Within HSE06, TiGe₂O₆ (C2) is found to have a computed band gap of 6.09 eV.

Within r²SCAN, UNa₂Te₂O₁₀ (C2/m) is found to have a formation energy of -1.87 eV per atom.

K4Ge2SiTe6 (P1) was studied in r²SCAN, where its electronic permittivity by r2SCAN equals 6.60.

Within r²SCAN, I-Cu2WS4 (I-42m) is found to have a formation energy of -0.55 eV per atom.

weberite-type Na₂Te₂O₇ was studied in G0W0 from r2SCAN (with r2SCAN's spin-orbit coupling added), where its computed least direct gap by G0W0 with spin-orbit coupling equals 3.56 eV and its computed excess of the least direct gap over the band gap by G0W0 with spin-orbit coupling equals 0.02 eV.

Within r²SCAN, BeRh₂NdB (F222) (remark: 4f moments left out) is found to have a magnetic moment of 0.00 μB per atom.

Zr₂AgN₂I₂ (R3̄m) was studied in r2SCAN+rVV10, where its density equals 6.76 g/cm³, its cohesive energy equals 5.10 eV/atom and its states at Fermi level equals 0.493 per eV per atom.

GaScBr₆ (P312) was studied in the Bethe-Salpeter equation (on r2SCAN's bands), where its binding energy of the lowest singlet exciton by the Bethe-Salpeter equation equals 0.765 eV, its height of the first bright exciton above the lowest singlet equals 4 meV, its total oscillator strength of the first bright exciton equals 0.31 per nm³ and its height of the lowest singlet exciton above the lowest triplet equals 139.2 meV.